Simulation summary

| Formula | Space group | Theory | Result |
|---|---|---|---|
| AlB2-type ScB₂ | P6/mmm | r2SCAN meta-GGA | plasma frequency anisotropy ωp,mid/ωp,max along the principal axes 1; light transmittance τv of a layer of thickness 10 nm under daylight illumination 37 %; plasmonic figure of merit −ε′/ε″ at 633 nm 0.00; reflectance at 633 nm 34 %; polarization contrast in reflectance at 633 nm 6 points |
| Au5CdAl2 | Immm | r2SCAN meta-GGA | r.m.s. velocity on the Fermi surface 10.52 10⁵ m/s; plasma frequency for light polarized along a 6.91 eV; intraband plasma frequency for b-axis polarisation 7.05 eV; c-axis plasma energy ħω_p 6.35 eV |